Computed values

aluminium nitride, In_Al, sublattice concentration 1/18; r2SCAN meta-GGA (remark: doubtful); substitution energy: 3.75 eV
magnesium difluoride (Imma), Zn_Mg, sublattice concentration 1/8; PBE+D4 (remark: doubtful: it includes the strain energy of another functional's geometry); substitution energy: 3.51 eV
ordered Ga₀.₇₅Al₀.₂₅P₀.₂₅As₀.₇₅ (P1), Zn_Al, sublattice concentration 1/4; DFT-LDA (remark: doubtful: it includes the strain energy of another functional's geometry); substitution energy: 1.14 eV
PtNiSi₂ (P4mm), Fe_Pt, sublattice concentration 1/8; DFT (PBEsol) (remark: doubtful); substitution energy: -0.14 eV
GaAl3O6 (Cm), F substituting for O (site 1 of 6), 1 in 18; SevenNet-l3i5 (machine-learned potential); substitution energy: 1.21 eV
GeSe, Sb substituting for Se in a sheet, under -1% of biaxial strain in its plane, 1 in 16; PBE+D3(BJ) (remark: doubtful: it includes the strain energy of another functional's geometry); substitution energy: 1.92 eV
β-trisilicon tetranitride, In_Si, sublattice concentration 1/12; DFT (PBEsol); substitution energy: 5.92 eV
HfNi3 (P63/mmc), Sb substituting for Hf, 1 in 6; DFT (PBEsol) (remark: doubtful: it includes the strain energy of another functional's geometry); substitution energy: 2.16 eV
indium gallium zinc oxide (R3m), Cd_Ga, sublattice concentration 1/4; r2SCAN meta-GGA (remark: doubtful: it includes the strain energy of another functional's geometry); substitution energy: 4.13 eV
monostrontium ruthenate (Imma), K_Sr, sublattice concentration 1/6; r2SCAN meta-GGA (remark: doubtful: it includes the strain energy of another functional's geometry); substitution energy: 3.08 eV
Ga₃As₂Sb (P3m1), Sn_Sb, sublattice concentration 1/4; PET-OMAD-S (machine-learned potential); substitution energy: 0.68 eV
InSb₃Se₂Te₄ (P1), P_Se (next to 1 In and 2 Sb), sublattice concentration 1/6; PBE+D3(BJ); substitution energy: 1.19 eV
TaWCo₆ (P4/mmm), Nb_W, sublattice concentration 1/4; r2SCAN meta-GGA; substitution energy: -0.61 eV
columbium carbide (I4/mmm), N_C, doped at 1 in 16, biaxially strained by +1.6% in the (001) plane; DFT (PBEsol); substitution energy: -1.36 eV
MgNi₂Ga (Fm-3m), In_Mg, sublattice concentration 1/8; r2SCAN meta-GGA; substitution energy: 0.49 eV
Fe₂Ni (P-3m1), Co_Ni, sublattice concentration 1/9; DFT (PBEsol); substitution energy: -0.13 eV
Hf₆O (P-31c), P_O, sublattice concentration 1/6; DFT (PBEsol); substitution energy: 4.03 eV
Te5Se (P2), Sb substituting for Te (site 3 of 3), 1 in 20; PBE+D3(BJ) (remark: doubtful: it includes the strain energy of another functional's geometry); substitution energy: 0.00 eV
ZrCuSi₂ (P4/nmm), Al_Si (8-fold site), sublattice concentration 1/16; r2SCAN meta-GGA; substitution energy: 0.44 eV
Ca₂AsCl (P3m1), Se_Cl, sublattice concentration 1/9; DFT (PBEsol); substitution energy: 1.79 eV
HfZrTiN3 (C2), C substituting for N (site 3 of 3), 1 in 15; r2SCAN meta-GGA; substitution energy: 1.47 eV
MgAg₃ (I4/mmm), Li_Mg, sublattice concentration 1/8; DFT (PBEsol); substitution energy: 0.20 eV
rock-salt lead monosulfide, Se_S, sublattice concentration 1/16; DFT (PBE); substitution energy: 0.00 eV
zinc monosulfide (Cm), I_S (site 4 of 5), sublattice concentration 1/15; vdW-DF-cx (remark: doubtful: it includes the strain energy of another functional's geometry); substitution energy: 2.63 eV
cinnabar HgTe (P3121), In substituting for Hg, 1 in 12; MACE-MPA-0 (machine-learned potential); substitution energy: -0.48 eV
SrCu₂As₂ (I4/mmm), Zn_Cu, sublattice concentration 1/10; DFT (PBEsol); substitution energy: 0.06 eV
Ni2Al5 (R-3m), Si substituting for Al (site 2 of 3), 1 in 20; DFT (PBEsol); substitution energy: 0.12 eV
rock-salt silver monobromide, Te_Br, sublattice concentration 1/16; DFT (PBEsol); substitution energy: 1.17 eV
Mg₅ZnO₆ (C2/m), N_O (next to 4 Mg and 2 Zn), sublattice concentration 1/12; vdW-DF2 (remark: doubtful: it includes the strain energy of another functional's geometry); substitution energy: 5.37 eV
Mg2Ag (I4/mmm), In substituting for Mg, 1 in 18; TPSS (remark: doubtful: it includes the strain energy of another functional's geometry); substitution energy: 0.13 eV
MgZn₂O₃ (Cm), Ga_Zn (site 2 of 4), sublattice concentration 1/12; DFT (PBE); substitution energy: -0.13 eV
Mo7W (Im-3m), Ta substituting for W, 1 in 4; DFT (PBE) (remark: doubtful: it includes the strain energy of another functional's geometry); substitution energy: -0.52 eV